DFT results

rev-vdW-DF2 predicts that CH3 adsorbate on delta-Ni2Si(100) indexed with b < a < c, Ni termination, precovered with CO at 5.7 nm⁻² (slab cell with a surface area of 1.05 nm²) has a nearest surface Si distance from adsorbate C of 1.95 Å, a nearest surface Ni distance from adsorbate C of 2.27 Å and a longest intra-adsorbate C-H bond length of 1.13 Å.
rev-vdW-DF2 predicts that adsorbed CH3C(CH2)NCH2 on Ni–Si-terminated NiSi(010) (lattice constants ordered b < a < c) has a nearest surface Si distance from adsorbate C of 1.97 Å, a nearest surface Si distance from adsorbate N of 1.88 Å, a longest intra-adsorbate C-N bond length of 1.47 Å and a maximum C-C bond length within the adsorbate of 1.50 Å.
rev-vdW-DF2 predicts that CH2CH2NH2 adsorbed on Co/Si-terminated CoSi2(110) has a nearest surface Si distance from adsorbate C of 1.95 Å, a nearest surface Co distance from adsorbate N of 2.07 Å, an internal C-H bond length of the adsorbate of 1.10 Å, a C-C bond length of the adsorbed species of 1.52 Å, an internal C-N bond length of the adsorbate of 1.49 Å and a longest intra-adsorbate N-H bond length of 1.03 Å.
rev-vdW-DF2 gives cyclo[C(CHCH3)CHCHCHCH] adsorbed on Ru/Si-terminated CsCl-type RuSi(110) precovered with 12.3 Si per nm² (slab cell with a surface area of 0.97 nm²) a nearest surface Si distance from adsorbate C of 1.93 Å and a maximum C-C bond length within the adsorbate of 1.54 Å.
rev-vdW-DF2 predicts that CH3C(CH2)(CH3)N adsorbed on N-precovered (14.8 nm⁻²) Si-terminated Mo3Si(110) (slab cell with a surface area of 1.35 nm²) (remark: the surface itself rearranges; the layer rearranges into a lower form than its reference; the layer has a lower arrangement that the search missed; may include a further rebuilding of the surface) has a nearest surface Si distance from adsorbate C of 1.87 Å, a nearest surface Si distance from adsorbate N of 1.71 Å, a nearest surface Mo distance from adsorbate N of 2.14 Å, a maximum C-C bond length within the adsorbate of 1.57 Å and an internal C-N bond length of the adsorbate of 1.49 Å.
r2SCAN+rVV10 gives acetic acid adsorbed on bare β-Si3N4(10-10) (coverage 0.76 per nm², intact) (remark: at best metastable, as a reacted form is lower in r2SCAN+rVV10; a bond of the surface opens) a minimum C-Si distance between adsorbate C and surface Si of 1.94 Å, a minimum O-Si distance between adsorbate O and surface Si of 1.64 Å, a maximum adsorption-induced C–O bond length change of 0.298 Å, a largest change in C–C bond distance upon adsorption of 0.008 Å and a maximum adsorption-induced C–H bond length change of 0.007 Å.
rev-vdW-DF2 predicts that CH3 adsorbate on tetragonal WSi2(112) (Si termination) precovered with CO at 9.6 nm⁻² (slab cell with a surface area of 1.24 nm²) (remark: the surface itself rearranges; the layer rearranges into a lower form than its reference; the layer has a lower arrangement that the search missed; the search may have missed a lower arrangement of the layer; may include a further rebuilding of the surface; the layer is metastable) has a nearest surface Si distance from adsorbate C of 1.89 Å and an internal C-H bond length of the adsorbate of 1.10 Å.
rev-vdW-DF2 predicts that CO adsorbed on Si-terminated tetragonal MoSi2(112) precovered with 9.7 CO per nm² (1.24 nm² cell) (remark: the surface itself rearranges; the layer rearranges into a lower form than its reference; the layer has a lower arrangement that the search missed; may include a further rebuilding of the surface) has a nearest surface Si distance from adsorbate C of 1.84 Å, a nearest surface Si distance from adsorbate O of 1.70 Å and an internal C-O bond length of the adsorbate of 1.38 Å.
rev-vdW-DF2 predicts that CH2/PtSi(011) (b < a < c setting, Si-terminated) with 15.8 Si/nm² preadsorbed (slab cell with a surface area of 1.58 nm²) (remark: the search may have missed a lower arrangement of the layer) has a nearest surface Si distance from adsorbate C of 1.91 Å and an internal C-H bond length of the adsorbate of 1.10 Å.
r2SCAN+rVV10 gives CO adsorbed on bare Si(111), with adatoms and rest atoms (2×2) (intact molecule, surface coverage 0.65 nm^-2) (remark: at best metastable, as a reacted form is lower in r2SCAN+rVV10) a minimum C-Si distance between adsorbate C and surface Si of 1.88 Å and a maximum adsorption-induced C–O bond length change of 0.012 Å.